PBEsol run on monoclinic cesium gold silver arsenide (Cs4AuAgAs2) in C2/m (remark: doubtful) finished: ⟨ε_∞⟩ = 7.527, directionally averaged long-wavelength refractive index = 2.744
r2SCAN+D3(BJ) run on cubic sodium strontium osmium oxide (Na2SrOsO6) in Fm-3m (remark: doubtful) finished: ⟨ε_∞⟩ = 4.110, directionally averaged long-wavelength refractive index = 2.027
r2SCAN+D3(BJ)-ATM run on triclinic ordered Sc0.5Ga0.5N in P1 finished: ⟨ε_∞⟩ = 5.998, directionally averaged long-wavelength refractive index = 2.449
EV93 run on orthorhombic Cs2P2Si in Ibam finished: ⟨ε_∞⟩ = 5.026, directionally averaged long-wavelength refractive index = 2.242